r²SCAN gives Ti2CuGa in P4/mmm (remark: the magnetic order is undecided) a largest atomic magnetic moment of 0.71 μB, a magnetic polarization J of 0.35 T, an absolute spin polarisation at the Fermi level of 13 % and a min(E_non-FM) − EFM of 2 meV per magnetic atom.

r²SCAN gives Ag11CuV12F72 in C2/m (remark: the magnetic order is undecided) a largest atomic magnetic moment of 0.53 μB and a magnetic polarization J of 0.00 T.

r²SCAN predicts that Sc3AgN in Pm-3m has a largest atomic magnetic moment of 0.14 μB, a magnetic polarization J of 0.16 T, an absolute spin polarisation at the Fermi level of 62 % and a min(E_non-FM) − EFM of 19 meV per magnetic atom.

r²SCAN gives AcVO3 in Pm-3m a largest atomic magnetic moment of 1.37 μB, a magnetic polarization J of 0.00 T, an absolute spin polarisation at the Fermi level of 0.00 % and a min(E_non-FM) − EFM of -85 meV per magnetic atom.

HSE gives La24Ti7SbO48 in Cm (remark: the magnetic order is undecided) a largest atomic magnetic moment of 0.58 μB, a magnetic polarization J of 0.03 T and a min(E_non-FM) − EFM of 0.0 meV per magnetic atom.

r²SCAN gives Cd31NiSe32 in P-1 a largest atomic magnetic moment of 1.43 μB, a magnetic polarization J of 0.00 T and a min(E_non-FM) − EFM of -3 meV per magnetic atom.

r²SCAN+U gives GdCuW2O8 in P-1 (remark: the magnetic order is undecided) a largest atomic magnetic moment of 6.86 μB, a magnetic polarization J of 0.54 T and a min(E_non-FM) − EFM of 0.0 meV per magnetic atom.

r²SCAN gives Fe5Ga3 in Cmmm a largest atomic magnetic moment of 2.78 μB, a magnetic polarization J of 1.50 T, an absolute spin polarisation at the Fermi level of 12 % and a min(E_non-FM) − EFM of 73 meV per magnetic atom.